AlCo (Pm-3m), P bound to the Al vacancy, P next to 8 Co and 6 Al by DFT-r2SCAN (remark: run without spin, though r2SCAN would give the crystal moments) => vibrational energy ħω of P in the fixed host (lowest of three modes) 33 meV, vibrational energy ħω of P in the fixed host (middle of three modes) 33 meV, vibrational energy ħω of P in the fixed host (highest of three modes) 33 meV